formula; space group; theory; result
As₂CaLaPt₂; #164; r²SCAN; "mean Bader charge on calcium atoms 1.47 e; mean Bader charge on lanthanum atoms 1.71 e; mean Bader charge on platinum atoms -1.00 e; mean Bader charge on arsenic atoms -0.59 e"
TiNiAu; I4mm; r²SCAN; "mean Bader charge on titanium atoms 1.53 e; mean Bader charge on nickel atoms -0.48 e; mean Bader charge on gold atoms -1.04 e"
Bi₂CSc₆; #225; r²SCAN; "mean Bader charge on scandium atoms 1.10 e; mean Bader charge on carbon atoms -2.41 e; mean Bader charge on bismuth atoms -2.10 e"
S₆ScTa₂; #12; r²SCAN+rVV10; "mean Bader charge on scandium atoms 1.81 e; mean Bader charge on tantalum atoms 2.11 e; mean Bader charge on sulfur atoms -1.00 e"
NbSn₅; #51; r²SCAN; "mean Bader charge on niobium atoms 0.64 e; mean Bader charge on tin atoms -0.13 e"
Al2(SO4)(OH)3Cl·6H2O; C2/c; r²SCAN+rVV10; "mean Bader charge on aluminum atoms 2.61 e; mean Bader charge on hydrogen atoms 0.64 e; mean Bader charge on sulfur atoms 4.09 e; mean Bader charge on chlorine atoms -0.72 e; mean Bader charge on oxygen atoms -1.40 e"
C₃H₆N₁₀O; #14; r²SCAN+rVV10; "mean Bader charge on carbon atoms 1.53 e; mean Bader charge on hydrogen atoms 0.51 e; mean Bader charge on oxygen atoms -0.65 e; mean Bader charge on nitrogen atoms -0.70 e"
BaEr₂S₄; #62; r²SCAN; "mean Bader charge on barium atoms 1.49 e; mean Bader charge on erbium atoms 1.99 e; mean Bader charge on sulfur atoms -1.37 e"
Br₉CaCs₃Ge₂; #164; r²SCAN+rVV10; "mean Bader charge on cesium atoms 0.87 e; mean Bader charge on calcium atoms 1.53 e; mean Bader charge on germanium atoms 1.03 e; mean Bader charge on bromine atoms -0.69 e"
BrIORb₄; #63; r²SCAN+rVV10; "mean Bader charge on rubidium atoms 0.80 e; mean Bader charge on oxygen atoms -1.51 e; mean Bader charge on iodine atoms -0.82 e; mean Bader charge on bromine atoms -0.86 e"
EuZrF7; P21; r²SCAN; "mean Bader charge on europium atoms 2.38 e; mean Bader charge on zirconium atoms 2.91 e; mean Bader charge on fluorine atoms -0.76 e"
CoN₂Zr₄; #63; r²SCAN; "mean Bader charge on zirconium atoms 1.49 e; mean Bader charge on cobalt atoms -2.08 e; mean Bader charge on nitrogen atoms -1.95 e"